Calculated properties

[RPBE//rev-vdW-DF2] the reaction SiBr2Cl* → SiBrCl* + Br* on Si-terminated C54-TiSi2(111): barrier height from the adsorbed reactant to the transition state = 0.05 eV
[r²SCAN+rVV10 with spin–orbit coupling] 1T-SnSe2 (monolayer, free-standing), defect: O adatom (remark: the same atoms are lower as another defect; such values missed their lab check): transition level (+2/0) above Ev = -0.28 eV, transition level (+2/0) below Ec = 1.36 eV, (+2/0) charge transition level relative to the vacuum level = -6.58 eV